Calculated properties

K2N2O5 in P1, #1 was studied in DFT-HSE06 (remark: doubtful: two programs disagree under PBEsol), where its c-axis lattice parameter equals 7.088 Å.
A neutral As-site vacancy (V_As) in BaCuAs in P6_3/mmc, #194 (24-atom cell) was studied in r²SCAN+SOC, where its N(E) within ~0.4 eV of E_F equals 0.372 states/eV per atom.